Calculated properties

At the rev-vdW-DF2 level, Ru(dmbd)(CO)2 adsorbed on Ru(0001) (dmbd: 2,3-dimethylbutadiene) shows a net QTAIM charge on the adsorbate of -0.83 e, an adsorbate-induced work function change, one adsorbate per 1.59 nm² of -0.70 eV and a maximum harmonic vibrational wavenumber of the adsorbate of 3115 cm-1.